Calculated properties

Within r²SCAN+rVV10, Ag3Au3Sn2 (P-6m2) (remark: doubtful: it includes the strain energy of another functional's geometry) is found to have an energy of formation of -0.02 eV per atom.

Within WC, orthorhombic NiAg7 (Cmmm, no. 65) (remark: doubtful: it includes the strain energy of another functional's geometry) is found to have an energy of formation of 0.11 eV per atom.